Calculated properties

| crystal | system | functional | remark | result |
|---|---|---|---|---|
| amorphous Ga-Zn oxide (Ga:Zn = 5:1) | O atom (bonded to 3 Ga; 2.87 Å from the defect) at interstitial H (charge +1; as a hydroxyl; nearest metals Ga at 2.5 Å, Ga at 2.6 Å, Ga at 3.1 Å, Ga at 3.4 Å and Ga at 3.5 Å) | r2SCAN | such values missed their lab check; a learned potential made the glass | ¹⁷O quadrupolar coupling constant C_Q 5.45 MHz; EFG asymmetry parameter η 0.17 |
| In-Ga-Zn oxide (amorphous, 1:4:1 metal atomic ratio) | O atom (bonded to 3 Ga; 1.62 Å from the defect) at interstitial H (charge -1; as a hydroxyl; nearest metals Zn at 2.4 Å, Ga at 2.4 Å, Ga at 2.4 Å, Ga at 2.5 Å and Ga at 2.7 Å) | HSE06 on r2SCAN geometries | such values missed their lab check; a learned potential made the glass; metals trap two of the electrons, and in HSE06 such forms are almost never as stable as charge +1; includes a lasting rearrangement of the glass | ¹⁷O quadrupolar coupling constant C_Q 5.34 MHz |
| In-Ga-Zn oxide (amorphous, 3:2:1 metal atomic ratio) | O atom (bonded to 3 In and 1 Zn; 3.75 Å from the defect) at interstitial H (charge -1; as H on metal; nearest metals In at 1.8 Å, Zn at 2.1 Å, Ga at 2.7 Å, Zn at 3.1 Å and Ga at 3.5 Å) | r2SCAN | such values missed their lab check; a learned potential made the glass; usually not the lowest form at this charge | ¹⁷O quadrupolar coupling constant C_Q 2.44 MHz; EFG asymmetry parameter η 0.28 |
| amorphous oxide of In and Ga in the atomic ratio 2:1 | O atom (bonded to 4 In; 3.95 Å from the defect) at an O vacancy (charge 0; the missing O was bonded to 2 In and 1 Ga; nearest metals Ga at 1.7 Å, In at 1.9 Å, In at 2.4 Å, In at 3.0 Å and Ga at 3.1 Å) | LAK on r2SCAN geometries | such values missed their lab check; a learned potential made the glass | ¹⁷O quadrupolar coupling constant C_Q -2.24 MHz |
| amorphous oxide of In and Ga in the atomic ratio 1:2 | O atom (bonded to 1 In and 2 Ga; 3.85 Å from the defect) at an O vacancy (charge +2; the missing O was bonded to 2 In and 1 Ga; nearest metals In at 2.1 Å, Ga at 2.2 Å, In at 2.5 Å, In at 2.9 Å and In at 3.1 Å) | LAK on r2SCAN geometries | such values missed their lab check; a learned potential made the glass; includes a lasting rearrangement of the glass | ¹⁷O quadrupolar coupling constant C_Q 3.75 MHz |
| amorphous oxide of Ga and Zn in the atomic ratio 1:2 | O atom (bonded to 4 Zn; 2.97 Å from the defect) at an O vacancy with one H 2.8 Å away (charge -1; as H on metal; the missing O was bonded to 3 Ga; the metals nearest to the vacant site are Ga at 1.5 Å, Ga at 1.6 Å, Ga at 2.5 Å, Zn at 3.3 Å and Zn at 3.7 Å) | HSE06 on r2SCAN geometries | such values missed their lab check; a learned potential made the glass; metals trap two of the electrons, and in HSE06 such forms are almost never as stable as charge +1 | ¹⁷O quadrupolar coupling constant C_Q -1.91 MHz |
| amorphous oxide of Ga and Zn in the atomic ratio 1:1 | O atom (bonded to 1 Ga and 3 Zn; to 1 Ga and 2 Zn without the defect; 3.16 Å from the defect) at interstitial H (charge -1; as H on metal; nearest metals Zn at 1.6 Å, Zn at 1.6 Å, Ga at 2.7 Å, Ga at 3.0 Å and Ga at 3.4 Å) | r2SCAN | such values missed their lab check; a learned potential made the glass; usually not the lowest form at this charge; includes a lasting rearrangement of the glass | ¹⁷O quadrupolar coupling constant C_Q 3.43 MHz; EFG asymmetry parameter η 0.62 |
| amorphous oxide of Ga and Zn in the atomic ratio 2:1 | O atom (bonded to 3 Ga at 1.87 to 1.94 Å), defect-free, quenched sample 6 | r2SCAN with semicore states | such values missed their lab check; a learned potential made the glass | ¹⁷O quadrupolar coupling constant C_Q 6.24 MHz |
| amorphous In-Zn oxide (In:Zn = 1:1) | O atom (bonded to 1 In and 3 Zn; to 1 In and 2 Zn without the defect; 3.95 Å from the defect) at an O vacancy (charge +2; the missing O was bonded to 1 In and 2 Zn; nearest metals Zn at 2.1 Å, Zn at 2.1 Å, In at 2.5 Å, In at 3.4 Å and Zn at 3.5 Å) | HSE06 on r2SCAN geometries | such values missed their lab check; a learned potential made the glass | ¹⁷O quadrupolar coupling constant C_Q 2.39 MHz |
| amorphous oxide of In and Ga in the atomic ratio 1:5 | O atom (bonded to 3 Ga; 2.89 Å from the defect) at an O vacancy (charge 0; the missing O was bonded to 1 In and 2 Ga; nearest metals Ga at 1.3 Å, Ga at 1.8 Å, In at 2.4 Å, Ga at 3.3 Å and Ga at 3.6 Å) | HSE06 on r2SCAN geometries | such values missed their lab check; a learned potential made the glass | ¹⁷O quadrupolar coupling constant C_Q 4.52 MHz |
| amorphous In-Ga-Zn oxide (In:Ga:Zn = 3:1:1) | O atom (neighbours Zn at 1.99 Å (which has 4 O), In at 2.15 Å (5 O), In at 2.15 Å (5 O), In at 2.17 Å (6 O); 2.56 Å from the defect) at an O vacancy (charge 0; the missing O was bonded to 4 In; nearest metals In at 1.8 Å, In at 2.1 Å, In at 2.4 Å, In at 2.6 Å and In at 3.8 Å) | HSE06 on r2SCAN geometries | such values missed their lab check; a learned potential made the glass | ¹⁷O quadrupolar coupling constant C_Q 2.71 MHz; EFG asymmetry parameter η 0.35 |
| amorphous oxide of In and Zn in the atomic ratio 2:1 | O atom (bonded to 3 In and 1 Zn; 3.04 Å from the defect) at an O vacancy with one H 2.8 Å away (charge -1; as H on metal; the missing O was bonded to 3 In; the metals nearest to the vacant site are In at 1.4 Å, Zn at 2.0 Å, Zn at 2.4 Å, In at 2.5 Å and Zn at 3.2 Å) | r2SCAN | such values missed their lab check; a learned potential made the glass; the structure isn't a minimum in HSE06; it may ionize in a larger cell; metals trap two of the electrons, and in HSE06 such forms are almost never as stable as charge +1; the sign means little, as η is near 1 | ¹⁷O quadrupolar coupling constant C_Q -3.05 MHz; EFG asymmetry parameter η 0.94 |